Calculations on LiNbO3-type MnTiO$_{3}$ with r2SCAN+U (remark: without scattering by spins) yield a lattice thermal conductivity along a at 300 K by the Boltzmann equation in r2SCAN+U of 7.55 W/(m K), a lattice thermal conductivity along b at 300 K by the Boltzmann equation in r2SCAN+U of 7.55 W/(m K), a lattice thermal conductivity along c at 300 K by the Boltzmann equation in r2SCAN+U of 7.40 W/(m K), a lattice thermal conductivity in its best direction at 300 K by the Boltzmann equation in r2SCAN+U of 7.55 W/(m K) and a mean lattice thermal conductivity with one isotope of each element at 300 K by the Boltzmann equation in r2SCAN+U of 7.51 W/(m K).

With Boltzmann equation in r2SCAN+U, we obtain for NiGaW2O8 (space group Pc) a share of the lattice thermal conductivity that is tunnelling between modes at 300 K by the Boltzmann equation in r2SCAN+U of 8.12 % and a mean width of the phonons, as a share of their frequency, in r2SCAN+U at 300 K of 1.9 %.